Calculated properties

1. hexagonal Al9RhSr in No. 194: r2SCAN meta-GGA calculated band gap 0.0 eV